Computed values

- dissociation of adsorbed MoCl4 into adsorbed MoCl3 and adsorbed Cl on the Si-terminated (110) surface of Mo3Si precovered with 7.4 Cl per nm², 1.35 nm² of surface per periodic cell: harmonic transition-state theory on optB88-vdW//rev-vdW-DF2 (remark: the same calculation in rev-vdW-DF2 missed its lab check on clean surfaces' barriers; the layer rearranges into a higher form than its reference, and a lower one may exist; may be too fast, as any rise to the separated fragments isn't counted) log10 of the forward rate constant in s⁻¹ (200 °C) 9.3, log10 of the forward rate constant in s⁻¹ (300 °C) 9.9, log10 of the forward rate constant in s⁻¹ (400 °C) 10.2
- the reaction CH3CH2OH* + Cl* → CH3CH2O* + HCl* on Ir(111) precovered with 7.8 Cl per nm², 1.03 nm² cell: harmonic transition-state theory on RPBE//rev-vdW-DF2 (remark: the layer rearranges into a higher form than its reference, and a lower one may exist; the barrier may be too high, as the path starts above the reactants' lowest state; the search may have missed a lower arrangement of the layer) log10 of the forward rate constant in s⁻¹ (200 °C, per site at unit coverages) -0.5, log10 of the forward rate constant in s⁻¹ (300 °C, per site at unit coverages) 1.9, log10 of the forward rate constant in s⁻¹ (400 °C, per site at unit coverages) 3.5, log10 of the backward rate constant in s⁻¹ (300 °C, per site at unit coverages) 3.6
- the reaction Ni(tmeda)* → Ni(CH3N(CH3)CH2CHN(CH3)CH3)* + H* on Ni/Si-terminated NiSi(010) (axes b < a < c), tmeda: tetramethylethylenediamine: harmonic transition-state theory on RPBE//rev-vdW-DF2 (remark: the barrier may be too low, as DFT didn't follow the whole path; the barrier may be far too high, as the path may not begin at the reactant's lowest pose) log10 of the forward rate constant in s⁻¹ (200 °C) 7.0, log10 of the forward rate constant in s⁻¹ (300 °C) 8.5, log10 of the forward rate constant in s⁻¹ (400 °C) 9.6, log10 of the backward rate constant in s⁻¹ (300 °C, per site at unit coverages) 4.8
- the reaction SiH3CH3* → CH3* + SiH3* on Si-terminated MnP-type RhSi(011) (axes b < a < c) precovered with 20.2 Rh per nm², 1.58 nm² cell: harmonic transition-state theory on rev-vdW-DF2 (remark: this method missed its lab check on clean surfaces' barriers; it may split as it lands; the path may rise further; only an estimate, as no saddle converged; further bonds break past the saddle) log10 of the forward rate constant in s⁻¹ (200 °C) 12.0, log10 of the forward rate constant in s⁻¹ (300 °C) 12.1, log10 of the forward rate constant in s⁻¹ (400 °C) 12.1
- reaction CuI* + Al* → AlI* + Cu* on Al-terminated θ-CuAl2(001) precovered with 15.7 Al per nm², 1.46 nm² of surface per periodic cell: harmonic transition-state theory on rev-vdW-DF2 (remark: this method missed its lab check on clean surfaces' barriers; the surface itself rearranges; it may split as it lands; the barrier may be too low, as DFT didn't follow the whole path; DFT didn't follow the whole path) log10 of the forward rate constant in s⁻¹ (200 °C, per site at unit coverages) 8.5, log10 of the forward rate constant in s⁻¹ (300 °C, per site at unit coverages) 9.2, log10 of the forward rate constant in s⁻¹ (400 °C, per site at unit coverages) 9.7
- F-transfer step from adsorbed PF2 to the Pt(111) surface, PF2* → PF* + F*: harmonic transition-state theory on RPBE//rev-vdW-DF2 log10 of the forward rate constant in s⁻¹ (200 °C) -0.3, log10 of the forward rate constant in s⁻¹ (300 °C) 2.0, log10 of the forward rate constant in s⁻¹ (400 °C) 3.6, log10 of the backward rate constant in s⁻¹ (300 °C, per site at unit coverages) 10.4
- the reaction SiH3N(CH3)2* → N(CH3)2* + SiH3* on Si-terminated NbSi2(10-12) precovered with 6.5 Br per nm², 1.53 nm² cell: harmonic transition-state theory on RPBE//rev-vdW-DF2 (remark: the surface itself rearranges; may be too fast, as any rise to the separated fragments isn't counted; the reactant is unbound in this method, so this means little) log10 of the forward rate constant in s⁻¹ (200 °C) -21.4, log10 of the forward rate constant in s⁻¹ (300 °C) -16.1, log10 of the forward rate constant in s⁻¹ (400 °C) -12.4
- *CH3OH → *CH3O + *H on Mo(321) predosed with bromine to 6.3 atoms nm⁻², 1.11 nm² of surface per periodic cell: harmonic transition-state theory on r2SCAN+rVV10//rev-vdW-DF2 (remark: the same calculation in rev-vdW-DF2 missed its lab check on clean surfaces' barriers) log10 of the forward rate constant in s⁻¹ (200 °C) 10.7, log10 of the forward rate constant in s⁻¹ (300 °C) 11.1, log10 of the forward rate constant in s⁻¹ (400 °C) 11.4, log10 of the backward rate constant in s⁻¹ (300 °C, per site at unit coverages) -2.6
- the reaction TiCl4* + Si* → TiCl3* + SiCl* on Si/Ti-terminated Ti5Si3(0001): harmonic transition-state theory on optB88-vdW//rev-vdW-DF2 (remark: the same calculation in rev-vdW-DF2 missed its lab check on barriers; the program warned about an electronic state; only an estimate, as no saddle converged) log10 of the forward rate constant in s⁻¹ (200 °C, per site at unit coverages) 5.8, log10 of the forward rate constant in s⁻¹ (300 °C, per site at unit coverages) 7.1, log10 of the forward rate constant in s⁻¹ (400 °C, per site at unit coverages) 8.0, log10 of the backward rate constant in s⁻¹ (300 °C, per site at unit coverages) 0.1
- AlHCl2* → AlHCl* + Cl* step on Al-terminated D0₂₃-ZrAl3(110): harmonic transition-state theory on rev-vdW-DF2 (remark: this method missed its lab check on barriers) log10 of the forward rate constant in s⁻¹ (200 °C) 9.8, log10 of the forward rate constant in s⁻¹ (300 °C) 10.3, log10 of the forward rate constant in s⁻¹ (400 °C) 10.7, log10 of the backward rate constant in s⁻¹ (300 °C, per site at unit coverages) 11.1, log10 of the reaction probability per collision from the gas (300 °C) 0.0
- the reaction Ru(dmpd)2* + H* → Ru(dmpd)* + Hdmpd* on Ru(10-11), Hdmpd: 2,4-dimethyl-1,3-pentadiene, dmpd: 2,4-dimethylpentadienyl: harmonic transition-state theory on RPBE//rev-vdW-DF2 (remark: the path may rise further; a lower path, on which other bonds change too, may exist; only an estimate, as no saddle converged) log10 of the forward rate constant in s⁻¹ (200 °C, per site at unit coverages) 7.2, log10 of the forward rate constant in s⁻¹ (300 °C, per site at unit coverages) 8.1, log10 of the forward rate constant in s⁻¹ (400 °C, per site at unit coverages) 8.8, log10 of the backward rate constant in s⁻¹ (300 °C, per site at unit coverages) -14.0
- HCN* → CH* + N*, Al/Cu-terminated η2-CuAl(001), axes b < c < a: harmonic transition-state theory on RPBE//rev-vdW-DF2 (remark: the barrier may be too low, as DFT didn't follow the whole path) log10 of the forward rate constant in s⁻¹ (200 °C) -8.5, log10 of the forward rate constant in s⁻¹ (300 °C) -4.8, log10 of the forward rate constant in s⁻¹ (400 °C) -2.2, log10 of the backward rate constant in s⁻¹ (300 °C, per site at unit coverages) -3.3, log10 of the reaction probability per collision from the gas (300 °C) -13.8
- surface step Al(C2H5)3(ads) → Al(C2H5)2(ads) + C2H5(ads) on Al/Sc-terminated Al3Sc(111) with a preadsorbed acac coverage of 2.5 nm⁻², 2.03 nm² cell, acac: acetylacetonate: harmonic transition-state theory on rev-vdW-DF2 (remark: this method missed its lab check on clean surfaces' barriers; the layer rearranges into a higher form than its reference, and a lower one may exist; may be too fast, as any rise to the separated fragments isn't counted) log10 of the forward rate constant in s⁻¹ (200 °C) 5.6, log10 of the forward rate constant in s⁻¹ (300 °C) 6.8, log10 of the forward rate constant in s⁻¹ (400 °C) 7.6
- AlH(CH3)2* dissociation to AlH(CH3)* + CH3* on NiAl(100)-Al: harmonic transition-state theory on RPBE//rev-vdW-DF2 (remark: the saddle has no imaginary mode on a rigid slab) log10 of the forward rate constant in s⁻¹ (200 °C) 12.7, log10 of the forward rate constant in s⁻¹ (300 °C) 12.7, log10 of the forward rate constant in s⁻¹ (400 °C) 12.6, log10 of the backward rate constant in s⁻¹ (300 °C, per site at unit coverages) 4.7, log10 of the reaction probability per collision from the gas (300 °C) 0.0
- reaction Rh(acac)(cod)* → Rh(acac)* + cod* on Rh(111) precovered with 15.9 Zn per nm², 1.57 nm² cell, acac: acetylacetonate, cod: 1,5-cyclooctadiene: harmonic transition-state theory on rev-vdW-DF2 (remark: this method missed its lab check on clean surfaces' barriers; only an estimate, as no saddle converged; may be too fast, as any rise to the separated fragments isn't counted) log10 of the forward rate constant in s⁻¹ (200 °C) -1.3, log10 of the forward rate constant in s⁻¹ (300 °C) 1.4, log10 of the forward rate constant in s⁻¹ (400 °C) 3.4, log10 of the reaction probability per collision from the gas (300 °C) -9.7
- bond-breaking step that turns adsorbed CHCNH into adsorbed CHCN plus hydrogen adatom on Co/Si-terminated CoSi2(110): harmonic transition-state theory on RPBE//rev-vdW-DF2 log10 of the forward rate constant in s⁻¹ (200 °C) 3.3, log10 of the forward rate constant in s⁻¹ (300 °C) 5.0, log10 of the forward rate constant in s⁻¹ (400 °C) 6.2, log10 of the backward rate constant in s⁻¹ (300 °C, per site at unit coverages) 5.1
- elementary step HCl* → Cl* + H* on the Si-terminated TaSi2(10-12) surface bearing 5.2 pre-adsorbed Cl per nm², 1.53 nm² of surface per periodic cell: harmonic transition-state theory on optB88-vdW//rev-vdW-DF2 (remark: the same calculation in rev-vdW-DF2 missed its lab check on clean surfaces' barriers) log10 of the forward rate constant in s⁻¹ (200 °C) 9.7, log10 of the forward rate constant in s⁻¹ (300 °C) 10.1, log10 of the forward rate constant in s⁻¹ (400 °C) 10.4, log10 of the backward rate constant in s⁻¹ (300 °C, per site at unit coverages) 0.0
- Hf(NH2)F3* + H* → Hf(NH2)F2* + HF* step on the (100) surface of HfN with mixed Hf/N termination: harmonic transition-state theory on r2SCAN+rVV10//rev-vdW-DF2 (remark: the same calculation in rev-vdW-DF2 missed its lab check on barriers; a lower path, on which other bonds change too, may exist; freeing the products takes more than this barrier; a much lower path may exist; the saddle is mainly another motion than the bond's breaking; a reactant or product has no intact minimum) log10 of the forward rate constant in s⁻¹ (200 °C, per site at unit coverages) -23.2, log10 of the forward rate constant in s⁻¹ (300 °C, per site at unit coverages) -16.6, log10 of the forward rate constant in s⁻¹ (400 °C, per site at unit coverages) -12.1
- C2H6* → 2 CH3* on Al/Ru-terminated RuAl(110): harmonic transition-state theory on RPBE//rev-vdW-DF2 (remark: only an estimate, as no saddle converged; the reactant is unbound in this method, so this means little) log10 of the forward rate constant in s⁻¹ (200 °C) -13.5, log10 of the forward rate constant in s⁻¹ (300 °C) -9.1, log10 of the forward rate constant in s⁻¹ (400 °C) -5.9
- the reaction Ti(N(CH3)2)2Cl2* + SiI3* → Ti(N(CH3)2)2Cl* + SiClI3* on Si-terminated C49-TiSi2(021) (axes a < c < b): harmonic transition-state theory on rev-vdW-DF2 (remark: this method missed its lab check on barriers; the surface itself rearranges; an adsorbate has partly split; further bonds break past the saddle) log10 of the forward rate constant in s⁻¹ (200 °C, per site at unit coverages) -0.9, log10 of the forward rate constant in s⁻¹ (300 °C, per site at unit coverages) 1.7, log10 of the forward rate constant in s⁻¹ (400 °C, per site at unit coverages) 3.5
- WF6* + H* → WF5* + HF* step on the (110) surface of W: harmonic transition-state theory on optB88-vdW//rev-vdW-DF2 (remark: the same calculation in rev-vdW-DF2 missed its lab check on barriers; an adsorbed state has a lower form, perhaps behind a barrier; only an estimate, as no saddle converged; further bonds break past the saddle) log10 of the forward rate constant in s⁻¹ (200 °C, per site at unit coverages) 4.4, log10 of the forward rate constant in s⁻¹ (300 °C, per site at unit coverages) 5.9, log10 of the forward rate constant in s⁻¹ (400 °C, per site at unit coverages) 6.9
- reaction Al(EtCp)Cl2* → AlCl2* + (EtCp)* on Al-terminated Ni2Al3(10-11): harmonic transition-state theory on RPBE//rev-vdW-DF2 log10 of the forward rate constant in s⁻¹ (200 °C) 4.6, log10 of the forward rate constant in s⁻¹ (300 °C) 5.9, log10 of the forward rate constant in s⁻¹ (400 °C) 6.7, log10 of the backward rate constant in s⁻¹ (300 °C, per site at unit coverages) 4.0, log10 of the reaction probability per collision from the gas (300 °C) -0.6
- HCHO* → CH2* + O* on the N-terminated ε-TaN(10-11) surface: harmonic transition-state theory on RPBE//rev-vdW-DF2 log10 of the forward rate constant in s⁻¹ (200 °C) 4.6, log10 of the forward rate constant in s⁻¹ (300 °C) 6.2, log10 of the forward rate constant in s⁻¹ (400 °C) 7.2, log10 of the backward rate constant in s⁻¹ (300 °C, per site at unit coverages) -7.3, log10 of the reaction probability per collision from the gas (300 °C) 0.0
- elementary step Si2Cl6* → SiCl2SiCl3* + Cl* on tetragonal MoSi2(112) (Si termination) with N(CH3)2 pre-adsorbed at 3.2 per nm², 1.24 nm² of surface per periodic cell: harmonic transition-state theory on rev-vdW-DF2 (remark: this method missed its lab check on clean surfaces' barriers; the barrier may be too low, as DFT didn't follow the whole path; may be too fast, as any rise to the separated fragments isn't counted) log10 of the forward rate constant in s⁻¹ (200 °C) 4.1, log10 of the forward rate constant in s⁻¹ (300 °C) 5.7, log10 of the forward rate constant in s⁻¹ (400 °C) 6.8, log10 of the reaction probability per collision from the gas (300 °C, if the layer doesn't block it) -6.6
- elementary step Si3H8* → SiH3SiH2SiH2* + H* on the Si termination of tetragonal WSi2(112) at 12.9 nm⁻² O precoverage, 1.24 nm² of surface per periodic cell: harmonic transition-state theory on RPBE//rev-vdW-DF2 (remark: the surface itself rearranges; it may split as it lands; may include a further rebuilding of the surface; the reactant is unbound in this method, so this means little) log10 of the forward rate constant in s⁻¹ (200 °C) -1.4, log10 of the forward rate constant in s⁻¹ (300 °C) 1.1, log10 of the forward rate constant in s⁻¹ (400 °C) 2.8
- Co(CO)3(NO)* → Co(CO)2(NO)* + CO* on the (110) face of CoAl, Al/Co-terminated, with 2.2 CH3CH(CH2)CH3 nm⁻² preadsorbed, 0.91 nm² of surface per periodic cell: harmonic transition-state theory on RPBE//rev-vdW-DF2 (remark: an adsorbed state may be short-lived; it may split as it lands; the saddle is mainly another motion than the bond's breaking; may be too fast, as any rise to the separated fragments isn't counted) log10 of the forward rate constant in s⁻¹ (200 °C) 12.9, log10 of the forward rate constant in s⁻¹ (300 °C) 12.9, log10 of the forward rate constant in s⁻¹ (400 °C) 12.9